According to r²SCAN, the Ti8Ge15WO48(110) surface (P1, No. 1) has a surface energy γ of 0.68 J/m2.

At the r²SCAN level, the (331) surface of ScRu2Ga (Fm-3m) shows a surface energy γ of 1.87 J/m2.

At the r²SCAN level, the TbNiIrAs2(112) surface (P4/nmm, No. 129) (NSP calculation) shows a surface energy γ of 0.94 J/m2.

According to r2SCAN+rVV10, the (02-21) surface of LaCu3 (R-3m) has a surface energy γ of 1.29 J/m2.

According to r²SCAN, the RbThTi2O6(100) surface (Pm-3m, No. 221) has a surface energy γ of 0.75 J/m2.

According to r2SCAN+rVV10, the B2AsP(210) surface (Pna21, No. 33) has a surface energy γ of 1.70 J/m2.

According to r²SCAN, the (010) surface of YPd4AgHg (Cmmm) has a surface energy γ of 0.50 J/m2.

According to r²SCAN, the Cs8Na4La4H8OF14(010) surface (Pmm2, No. 25) has a surface energy γ of 0.26 J/m2.

According to r²SCAN, the MnFe6Al(110) surface (Cmmm, No. 65) has a surface energy γ of 2.51 J/m2.

According to r²SCAN, the CaLa3Hf2Ru2O12(01-1) surface (P1, No. 1) has a surface energy γ of 1.39 J/m2.

At the r²SCAN level, the SrZr2N3(10-10) surface (P63/mmc, No. 194) shows a surface energy γ of 1.32 J/m2.

At the r²SCAN level, the (121) surface of Na3GaAs2 (Ibam) shows a surface energy γ of 0.35 J/m2.

At the r²SCAN level, the ZrGa2Al(20-21) surface (P-3m1, No. 164) shows a surface energy γ of 0.76 J/m2.

According to r2SCAN+rVV10, the (102) surface of Sr3Cl2F4 (P4/nmm) has a surface energy γ of 0.64 J/m2.

According to r²SCAN, the Ca9Y2O12(01-12) surface (P-3m1, No. 164) has a surface energy γ of 1.30 J/m2.

At the r²SCAN level, the Sc3HfCu8(201) surface (P4/mmm, No. 123) shows a surface energy γ of 1.65 J/m2.